DFT results

When an O vacancy with added H near the interface of amorphous Al2O3 on amorphous InGa3Zn2O8 (2.6 Å into the amorphous InGa3Zn2O8 from interface 1) is calculated with TASK (remark: one site in one model; a metastable level in HSE06; the glass itself may hold the carrier; the passivant doesn't stay bonded at the defect; the same calculation in HSE06 missed its lab check), the transition level above valence band of amorphous InGa3Zn2O8 (+2/+1) is 0.82 eV.